{"compound": "Ag2SiS3", "space_group": "Cmc2_1", "method": "r2SCAN", "calculated band gap [eV]": 1.7}